Computed values

formula; system; functional; remark; quadrupole coupling C_Q of ¹⁷O [MHz]; field-gradient asymmetry η
InGaZnO4 in the amorphous state; "O atom (bonded to 1 In and 2 Ga; 3.85 Å from the defect) at an O vacancy (charge 0; the missing O was bonded to 1 In, 1 Ga and 2 Zn; nearest metals In at 1.7 Å, Ga at 1.7 Å, Zn at 2.4 Å, Zn at 2.8 Å and In at 3.6 Å)"; DFT-r2SCAN; "such values missed their lab check; a learned potential made the glass"; 4.87; 0.54